Simulation summary

Compound  System  Method  Remark  E_C − E_F at the interface that the polarisation points away from [eV]  Electron SBH at the interface on the head side of the polarization vector [eV]  Hole injection barrier at the electrode from which the polarization points away [eV]  Hole Schottky barrier height with polarization pointing toward the interface [eV]
ferroelectric Pca2_1 Hf0.5Zr0.5O2(001) film sandwiched between W(110) electrodes under short-circuit conditions  8 cation planes thick, ordered alloy, bcc W strained to fit the film, abrupt single-domain model, polarization counted from cubic fluorite, with 1/2 O added and 1/2 H added for each outermost cation at its top interface, polarized toward the top interface  r2SCAN+rVV10  the same calculation in HSE06 missed its lab check  1.55  1.63  3.06  2.98
ferroelectric Pca2_1 Hf0.5Zr0.5O2(111) film sandwiched between Ru(0001) electrodes under short-circuit conditions  6 cation planes thick, ordered alloy, hcp Ru strained to fit the film, abrupt single-domain model, polarization counted from cubic fluorite, with 1/2 O added for each outermost cation at its top interface, polarized toward the top interface  LDA on r2SCAN+rVV10 geometries  the same calculation in HSE06 missed its lab check  1.57  2.06  2.41  1.93